β-phase Si3N4(0001), clean and reconstructed, one impact of a neutral 25 eV Cl atom, incident along the normal, aimed at a point 0.1 Å from the highest Si atom, on a line that passes 0.10 Å from Si 0.6 Å below the top and 1.66 Å from N at the top, slab at 0 K by r2SCAN+rVV10 on r2SCAN geometries (remark: not checked against measurements; one trajectory, not a mean) -> lasting ΔE: relaxed slab with Cl and whatever it lost, at rest, minus pristine slab and free Cl -1.18 eV
Si2N2O (Cmc21), Al on Si's site next to B on Si's site, in its lowest form at each charge by DD-r2SCAN (remark: its two charges lie on unlike sites or axes; not checked against measurements) -> (0/−) acceptor level above the valence band 1.87 eV, pressure derivative of the (0/-1) level position above the valence-band maximum 9 meV/GPa, rate of change with pressure of E_C − E_T for the (0/-1) level 54 meV/GPa